DFT results

## Ca₃La₂PuN₆ (C2/m)
r2SCAN results
Pu–N nearest-neighbor distance: 2.08 Å
Ca–N nearest-neighbor distance: 2.51 Å
La–N nearest-neighbor distance: 2.53 Å

## LaIrPO (P4/nmm)
r2SCAN results
Drude plasma frequency: 3.31 eV
rms band velocity at the Fermi level: 5.32 ×10⁵ m/s
resistivity–mean free path product (ρλ): 24.1 ×10⁻¹⁶ Ω m²
ħω_p,min: 0.66 eV
Drude plasma energy (maximum over directions): 4.02 eV
ρλ product along the best axis: 16.4 ×10⁻¹⁶ Ω m²